First-principles data

According to RPBE, Al diffusion along the (11-24)[1-100] symmetric tilt grain boundary in hcp Ru (remark: the same calculation in r2SCAN missed its lab check) has an energy of Al in the substitutional position above its ground-state configuration there of 0.00 eV, a relative stability of the Al_Ru–V_Ru pair (energy above the most stable Al state there) of 1.24 eV and an E(Al interstitial or interstitialcy) − E(most stable Al state there) of 0.46 eV.